Computed values

DFT (PBEsol) gives aluminum incorporated on the nitrogen sublattice in silver tetracyanoborate (AgBC4N4) in No. 215 (sublattice concentration 1/16) a substitution energy of 4.38 eV.

DFT (r2SCAN) gives silicon incorporated on the gallium sublattice in InGeGaTe3 in No. 156 (sublattice concentration 1/4) (remark: doubtful) a substitution energy of 0.95 eV.

DFT (LDA) gives the (001) surface plane of Ti5O2 in No. 15 (8.0 Å thick) (remark: doubtful: it includes the strain energy of another functional's geometry) a surface energy σ of 2.38 J/m2.

SCAN+rVV10 gives a nanosheet of scandium oxide bromide (ScOBr) in No. 59 (2L) an electron affinity of 3.82 eV.

PET-OMat-S+D3(BJ) (machine-learned potential) predicts that Na2PtS2 in Immm has a heat of formation of -0.94 eV per atom.

DFT (PBEsol) predicts that a neutral interstitial carbon atom in MgAg2Sn in No. 123 (relative to the pure elements, supercell of 32 atoms) has a formation energy of 3.46 eV.

DFT (r2SCAN) gives Sb substituting for Nb in Nb4O5 in P42/nmc (1 in 16) (remark: doubtful: a missing or small moment may come from starting with too little spin, or none) a mean density of states in a window of roughly ±0.4 eV centred on E_F of 0.312 states/eV per atom.

HSE12+SOC predicts that the (11-20) surface plane of LaAg2Zn in No. 166 (9.1 Å thick) has a mean density of states in a window of roughly ±0.2 eV centred on E_F of 0.572 states/eV per atom.